Simulation summary

A Ga atom (bonded to 4 O at 1.81 to 1.84 Å) in amorphous InGaZnO4 (cooled at 3 K/ps) (defect-free, quenched sample 7) was studied in HSE06 on r2SCAN geometries (remark: such values missed their lab check; a learned potential made the glass), where its ⁷¹Ga C_Q equals -5.8 MHz. Within rev-vdW-DF2, a 4-layer stack of BN in Ab Ca Ab Bc stacking (sites labeled bottom to top, uppercase for anions and lowercase for cations) (remark: not checked against measurements) is found to have a vdW gap d_vdW between layers 1 and 2 from the bottom (atomic plane to atomic plane) of 3.270 angstrom, a vdW gap d_vdW between layers 2 and 3 from the bottom (atomic plane to atomic plane) of 3.259 angstrom and a vdW gap d_vdW between layers 3 and 4 from the bottom (atomic plane to atomic plane) of 3.272 angstrom. Within B2GP-PLYP-D3(BJ)//ωB97X-D3(BJ), dissociative ionization of gaseous SnOCl2 into SnCl2 + O⁺ + 2 e⁻ by electron impact (remark: not checked against measurements) is found to have a thermochemical reaction threshold ΔE(0 K) of 15.91 eV. The reaction O-H* + SiMe3(NHSiMe3) → O-SiMe3* + SiMe3(NH2) (first ligand exchange) on SiO2(101) surface (α-cristobalite) bearing 4.9 OH/nm² as single silanols (1.63 nm² surface cell) was studied in transition-state theory on ωB97M-V//r2SCAN+rVV10 with a CCSD(T) cluster correction (remark: r2SCAN+rVV10 missed its lab check on barriers), where its base-10 logarithm of the rate constant (s⁻¹) at 100 °C, with the adsorbed state as the initial state equals 0.4, its base-10 logarithm of the rate constant (s⁻¹) at 200 °C, with the adsorbed state as the initial state equals 2.9, its base-10 logarithm of the rate constant (s⁻¹) at 300 °C, with the adsorbed state as the initial state equals 4.5 and its base-10 logarithm of the rate constant (s⁻¹) at 400 °C, with the adsorbed state as the initial state equals 5.6. Within LDA, the layered Ruddlesden-Popper perovskite Ba3Ti2O7 (single-domain I4/mmm phase at 0 K, (001) thin film with -2% in-plane biaxial strain, axes as in the undistorted RP cell, a ≤ b, strain held fixed) (remark: the same calculation in r2SCAN+rVV10 missed its lab check) is found to have an average static dielectric constant of 69.8, a through-thickness static relative permittivity of 33.4, an a-axis static dielectric constant of 88.0, a zero-frequency dielectric constant for E ∥ b of 88.0 and a static dielectric constant along c of 33.4. The band of the O-H stretch of hydrogen-bonded OH bonded to two Al (the lower in wavenumber of 2 such; one mode per cell) at the reacting site after the step O-H* + O-MoF5* → (O)2MoF4* + HF (earlier: MoF6 binds at O-H and loses F as HF) on hydroxylated α-Al2O3(0001), with 15.3 bridging OH per nm² (1.4 nm² cell) was studied in PBEsol (remark: not checked against measurements; the product may have lower forms), where its I_IR per cell (E ⊥ surface) equals 58 km/mol. A Zn atom (bonded to 4 O at 1.94 to 2.04 Å) in amorphous In-Ga-Zn oxide (In:Ga:Zn = 3:1:2) (defect-free, quenched sample 4) was studied in LAK on r2SCAN geometries (remark: such values missed their lab check; a learned potential made the glass), where its C_Q(⁶⁷Zn) equals 15.0 MHz. Within LAK on r2SCAN geometries, an O atom (bonded to 2 In and 1 Ga; 3.40 Å from the defect) at an O vacancy (charge +2; the missing O was bonded to 2 In and 1 Zn; nearest metals Zn at 2.0 Å, In at 2.4 Å, In at 2.5 Å, In at 3.4 Å and In at 3.5 Å) in amorphous 5:1:3 indium-gallium-zinc oxide (remark: such values missed their lab check; a learned potential made the glass) is found to have a ¹⁷O quadrupole coupling constant (C_Q) of 4.86 MHz. Within harmonic transition-state theory on rev-vdW-DF2, the reaction CH3OH* + O* → CH3O* + OH* on the Mo(321) surface (remark: this method missed its lab check on barriers; a lower minimum lies just before the saddle; no saddle was found on the path) is found to have a log10(k_f/s⁻¹) at 200 °C, per site at unit coverages of 13.0, a log10(k_f/s⁻¹) at 300 °C, per site at unit coverages of 13.1 and a log10(k_f/s⁻¹) at 400 °C, per site at unit coverages of 13.1. One NH3 molecule in amorphous hydrogenated carbon (a-C:H) containing 36 at.% hydrogen (C96H54 model) (at one cell's bottleneck, in a ring of 21 C atoms, centred 1.25 Å from the nearest atom of the undisturbed glass, closest contact H to H 1.65 Å, at the transition state) was studied in r2SCAN+rVV10 (remark: the glass is a bond-switching model; for the intact gas, which may also react with the glass), where its highest harmonic frequency of the guest (host atoms fixed) equals 3670 cm-1, its 2nd highest harmonic vibrational wavenumber of the guest in the rigid glass equals 3560 cm-1, its 3rd highest harmonic frequency of the guest (host atoms fixed) equals 3460 cm-1, its 4th highest harmonic vibrational wavenumber of the guest in the rigid glass equals 1650 cm-1, its 5th highest harmonic vibrational wavenumber of the guest in the rigid glass equals 1620 cm-1 and its 6th highest harmonic vibrational wavenumber of the guest in the rigid glass equals 1020 cm-1. the reaction MoH2Cp2* → MoHCp2* + H* on Si-terminated tetragonal MoSi2(112) precovered with 15.7 Si per nm² (1.65 nm² cell) was studied in RPBE//rev-vdW-DF2 (remark: the barrier may be far too high, as the path may not begin at the reactant's lowest pose; the search may have missed a lower arrangement of the layer; the layer is metastable), where its E_TS relative to the gas-phase reactant equals 0.76 eV. Within r2SCAN on HSE06 geometries, Mg on Si's site in 4H-SiC (P63mc) (4H polytype, charge 0, spin 1, on the quasi-cubic site of Si, about Cs symmetry, nucleus: C with 3 Si at 1.84 to 1.85 Å and 1 Mg at 2.11 Å, 3.47 Å from the atom with the most spin, mean of 2 alike) (remark: in a test radical the isotropic part was over 25% off the all-electron value) is found to have a ¹³C Fermi contact term a of 24.6 MHz and an axial component b of the carbon-13 hyperfine tensor (A∥ = a + 2b) of 16.5 MHz. Within RPBE on r2SCAN geometries, Cu substituting for Pt at an intrinsic stacking fault (ISF) on (111) in platinum (Pt) (Fm-3m, no. 225) (remark: not checked against measurements) is found to have a ΔE_seg (site adjacent to the fault plane, nearest position, negative = segregation favored) of 0.027 eV and an E_seg at the most stable site near the fault, negative for binding of -0.022 eV. A Ga atom (with a share of the trapped electrons; neighbours O at 1.81, 1.93 and 1.99 Å; nearest metal Ga at 2.59 Å; 1.4 Å from the defect) at an O vacancy (charge 0; the missing O was bonded to 2 Ga and 2 Zn; nearest metals Ga at 1.4 Å, Ga at 1.6 Å, Zn at 2.1 Å, Zn at 2.6 Å and Ga at 3.4 Å) in amorphous Ga-Zn-O with Ga:Zn = 2:1 was studied in LAK on r2SCAN geometries (remark: such values missed their lab check; a learned potential made the glass), where its ⁷¹Ga C_Q equals -24.9 MHz and its EFG asymmetry parameter η equals 0.58. Ir(111) with adsorbed AlH2F was studied in detailed balance with unit sticking on r2SCAN+rVV10//rev-vdW-DF2 (remark: the same calculation in rev-vdW-DF2 missed its lab check on binding energies; a bond is so stretched that an adsorbate may be little more than its pieces), where its base-10 logarithm of the desorption rate constant in s⁻¹ at 200 °C equals -32.3, its base-10 logarithm of the desorption rate constant in s⁻¹ at 300 °C equals -23.7 and its base-10 logarithm of the desorption rate constant in s⁻¹ at 400 °C equals -17.8. chlorine on the Al sublattice at the Σ3 (112)[1-10] symmetric tilt grain boundary in NiAl with the CsCl structure (2.49 solute atoms/nm²) was studied in LAK + Landauer transport (remark: the same calculation in r2SCAN missed its lab check on pure metals' clean boundaries; may not be converged), where its impurity-induced excess boundary resistance (resistance × area) equals 0.3 fΩ m², its specific resistance equals 0.607 fΩ m², its average probability of electron reflection equals 38.8 % and its specific Landauer conductance (per unit area) equals 0.6398 ×10¹⁵ S/m².